Simulation summary

With HSE06 on r2SCAN geometries, we obtain for ZnO (P63mc, No. 186) (WZ, isotropic in-plane tensile strain in (10-10), out-of-plane σ_zz = 0) (remark: not checked against measurements; in r2SCAN an instability sets in before the peak) a biaxial σ_ideal (est. at r2SCAN peak strain) of 22.5 GPa.
With r²SCAN, we obtain for Ru (Fm-3m, No. 225) (under equibiaxial tensile strain in the (110) plane, relaxed along the normal) (remark: not checked against measurements; in r2SCAN an instability sets in before the peak) an ideal biaxial tensile strength σ_id (first peak in true stress) of 45.2 GPa, a biaxial ε_eng at σ_peak of 14 % and a σ_ideal/M_biaxial of 0.064.